Computed values

NaCuRhCl6 [C2/c]
functional: r2SCAN+U
E_above_hull: 34 meV per atom
mass per unit volume: 3.31 g/cm³

forsterite (Mg2SiO4) [Pnma]
functional: r2SCAN shifted to the HSE06 gap
refractive index extrapolated to infinite wavelength: 1.63
high-frequency relative permittivity: 2.64
589 nm refractive index: 1.64
Δn (long-wavelength limit): 0.022
birefringence at a wavelength of 589 nm: 0.023
Vd: 78
measured: refractive index 1.66 (forsterite, at 589 nm), size of the birefringence 0.035 (forsterite, at 589 nm, gamma minus alpha)

Sc3PTe2 [C2/m]
functional: DFT-r2SCAN
average QTAIM atomic volume of Sc: 11.9 Å3
average QTAIM atomic volume of P: 29.6 Å3
average QTAIM atomic volume of Te: 36.8 Å3

Y2Pt4AlSn3 [P-4m2]
functional: DFT-r2SCAN
imaginary part of the interband dielectric function at 0.5 eV: 60
imaginary part of the interband dielectric function at 0.75 eV: 33
imaginary part of the interband dielectric function at 1 eV: 28
imaginary part of the interband dielectric function at 1.25 eV: 19
imaginary part of the interband dielectric function at 1.5 eV: 15
imaginary part of the interband dielectric function at 2 eV: 8.8